Simulation summary

SnSi3 [P3m1], +0.8% uniaxial strain parallel to [11-20]
functional: LDA
cell parameter a: 3.992 Å
lattice parameter c: 6.624 Å
calculated density: 3.666 g/cm^3
nearest-neighbor distance averaged over all atoms: 2.405 Å
shortest Si–neighbor distance in the first coordination shell: 2.350 Å
first-shell Si bond distance (max.): 2.580 Å

CdSnSSe, nanosheet
functional: HSE06
remark: doubtful
electron affinity (EA): 3.4 eV

VCrTlO4 [Pmmn]
functional: PBE+U
formation energy: -2.1 eV per atom

tetragonal NbAgO3, biaxial ε∥ = +2%, (001) plane
functional: HSE06@PBE
theoretical energy gap: 2.9 eV
expt.: unstrained NbAgO3 (phase not stated): band gap = 2.86 eV

rock-salt InAs [Fm-3m]
functional: PET-MAD-S 1.6 (machine-learned potential)
compression modulus: 62 GPa
expt.: bulk modulus = 40.6 GPa (6-coordinate, high-pressure phase)

cubic CdF2
functional: PBEsol
theoretical energy gap: 2.7 eV
expt.: band gap = 8.0 eV (cubic fluorite)

MnCoAgGe [F-43m]
functional: PET-OMat-S (machine-learned potential)
mean atomic volume: 14 Å3/atom

CsIF2 [R-3m]
functional: PBEsol
remark: without LO-TO splitting
highest phonon wavenumber at q = 0 (without LO–TO splitting): 441 1/cm

Zr11VO24 [Pmm2], +3% biaxial strain in the (001) plane
functional: PBE
largest single-site spin moment (m_max): 0.724 Bohr magnetons
energy difference ΔE with respect to the unstrained lattice: 29.52 meV atom⁻¹
average in-plane normal stress (+ tensile, − compressive): 13.09 GPa

Ge-II
functional: PBE
compression modulus: 65 GPa
expt.: Ge (Fd-3m): bulk modulus = 77.2 GPa

zinc-blende ZnSe [F-43m], +2.4% uniaxial strain along [110], other dimensions held
functional: GLLB-SC
electron effective mass m*: 0.12 m0
expt.: unstrained ZnSe (F-43m): electron mass = 0.16 m_e (298 K, density-of-states)

CaSrO2 [R-3m], +2.4% uniaxial strain parallel to [0001]
functional: rigid-ion Morse (force field)
energy difference ΔE with respect to the unstrained lattice: 2.718 meV atom⁻¹
uniaxial stress (tension positive): 2.492 GPa